Calculated properties

compound  system  method  remark  equilibrium charge state for EF = E_VBM of 4H-SiC [e]  q at EF = E_CBM (4H-SiC) [e]
P on Si's site near the interface of nitrided SiO2 on the polar faces of 4H-SiC  nitrided SiO₂/4H-SiC interface 1 (Si face, (0001)), 3.3 Å into the 4H-SiC  TASK  one site in one model; shallow levels aren't counted  1  -1
C dangling bond (backed by three Si) with added SH near the interface of Al2O3 on 4H-SiC(0001)  1.1 Å into the 4H-SiC from its (0001̄) carbon-face interface with Al₂O₃ (interface 2)  HISS  one site in one model; shallow levels aren't counted; a lower structure may be missing; the passivant also bonds to other atoms; the passivant doesn't stay bonded at the defect; the defect moves or rebonds away from this site; a nearby site is lower; a lower state of another sort isn't counted; its depth differs with its charge  0.00  -2